formula, symmetry, functional, result
monoclinic Sc3Pd2Ge4, C2/m, r2SCAN meta-GGA, Im ε_inter at ħω = 0.5 eV 42; Im ε_inter at ħω = 0.75 eV 29; Im ε_inter at ħω = 1 eV 26; Im ε_inter at ħω = 1.25 eV 23; Im ε_inter at ħω = 1.5 eV 21; Im ε_inter at ħω = 2 eV 21
rhombohedral Ca2Pt6AlB, R-3m, r2SCAN meta-GGA, Im ε_inter at ħω = 0.5 eV 27; Im ε_inter at ħω = 0.75 eV 20; Im ε_inter at ħω = 1 eV 18; Im ε_inter at ħω = 1.25 eV 23; Im ε_inter at ħω = 1.5 eV 26; Im ε_inter at ħω = 2 eV 18
orthorhombic HfPd6In5, Cmmm, r2SCAN meta-GGA, Im ε_inter at ħω = 3 eV 10; Im ε_inter at ħω = 5 eV 7.8
orthorhombic In3Se2, Fdd2, r2SCAN+rVV10, Im ε_inter at ħω = 0.5 eV 16; Im ε_inter at ħω = 0.75 eV 21; Im ε_inter at ħω = 1 eV 22; Im ε_inter at ħω = 1.25 eV 20; Im ε_inter at ħω = 1.5 eV 23; Im ε_inter at ħω = 2 eV 25
Pd3Au3InAl2, P-62m, r2SCAN meta-GGA, Im ε_inter at ħω = 0.5 eV 32; Im ε_inter at ħω = 0.75 eV 51; Im ε_inter at ħω = 1 eV 43; Im ε_inter at ħω = 1.25 eV 25; Im ε_inter at ħω = 1.5 eV 23; Im ε_inter at ħω = 2 eV 17
alpha-cerium, Fm-3m, r2SCAN meta-GGA, Im ε_inter at ħω = 3 eV 22; Im ε_inter at ħω = 5 eV 4.6
rhombohedral YCmO4, R-3m, r2SCAN meta-GGA, Im ε_inter at ħω = 0.5 eV 9.7; Im ε_inter at ħω = 0.75 eV 8.3; Im ε_inter at ħω = 1 eV 8.1; Im ε_inter at ħω = 1.25 eV 6.5; Im ε_inter at ħω = 1.5 eV 5.7; Im ε_inter at ħω = 2 eV 6.8
cubic HfFe4P12, Im-3, r2SCAN meta-GGA, Im ε_inter at ħω = 0.5 eV 0.07; Im ε_inter at ħω = 0.75 eV 0.21; Im ε_inter at ħω = 1 eV 16; Im ε_inter at ħω = 1.25 eV 23; Im ε_inter at ħω = 1.5 eV 17; Im ε_inter at ħω = 2 eV 17